thermal ALD of Mo on Mo(110) using MoI4 and Si2H6, doses: 10 Pa for 2 s then 100 Pa for 10 s, with 5 s purges by a mean-field microkinetic model on rev-vdW-DF2 (worse than guessing on published processes) (remark: this model missed its lab check; by-products leave only because the model's crowding weakens their binding; self-limited growth, with solid MoSi2 favoured) -> net Mo growth per cycle (100 °C) 2.0 atoms/nm²
MoSi2 film grown by thermal ALD from sequential MoF6 and Si3H8 exposures, in that order, on Si-terminated tetragonal-phase MoSi2(112), doses: 10 Pa for 2 s then 100 Pa for 10 s, with 5 s purges by a mean-field microkinetic model on optB88-vdW//rev-vdW-DF2 (worse than guessing on published processes) (remark: this model missed its lab check; some by-products' volatility is assumed; saturation is unsure, as dense layers rebuild the surface; self-limited growth; the amount may depend on the film's assumed reach) -> net Mo growth per cycle (300 °C) 3.5 atoms/nm², net Si growth per cycle (300 °C) 7.0 atoms/nm², net Mo growth per cycle (400 °C) 4.6 atoms/nm², net Si growth per cycle (400 °C) 9.3 atoms/nm²
thermal AB-cycle ALD of Mo3Si (A = MoO2Cl2, B = SiH3N(CH3)2) on Si-terminated Mo3Si(110), doses: 10 Pa for 2 s then 100 Pa for 10 s, with 5 s purges by a mean-field microkinetic model on rev-vdW-DF2 (worse than guessing on published processes) (remark: this model missed its lab check; some by-products' volatility is assumed; saturation is unsure, as dense layers rebuild the surface; no growth of Mo3Si, with solid SiO2 favoured; that may be false, as this functional puts deposition too far uphill; not yet steady) -> net Mo growth per cycle (100 °C) 0.017 atoms/nm², net Si growth per cycle (100 °C) 0.035 atoms/nm²